DFT results

DFT (r2SCAN) gives an Al_Si center in Y3Si2 (P4/mbm, No. 127) (12.5% Al) a lattice constant a of 7.532 Å, a lattice constant c of 4.269 Å, a mean distance from the doped site to its nearest neighbour of 2.510 Å and a change in volume per atom of 1.536 %.

optB86b-vdW predicts that the (100) surface of Pb4S3Se (Pmmn) (10.5 Å film) has an ionization potential of 4.51 eV.